First-principles data

HSE06 at r2SCAN's lattice run on ordered Hf0.5Zr0.5O2 (space group Pc), nitrogen–aluminum defect pair (N_O–Al_Hf), polar orthorhombic phase, alternating Hf and Zr (001) planes, +1 charge state, 3-fold coordinated O site, C1 symmetry finished: nitrogen–oxygen bond distance in the defect center = 1.397 Å, average distance between the defect Al atom and 2 neighboring O atoms = 1.831 Å
HSE06 at r2SCAN's lattice run on monoclinic ZrO2 (space group P21/c), Ge on Zr's site next to N on O's site, charge +4, at a 3-fold site of O, C1 symmetry finished: d_min(N–O) at the defect = 1.280 Å
PBEsol at r2SCAN's lattice run on theta-Al2O3, nitrogen–magnesium defect pair (N_O–Mg_Al), net charge +1, oxygen site of coordination number 3, defect symmetry C1 finished: nitrogen–oxygen bond distance in the defect center = 1.387 Å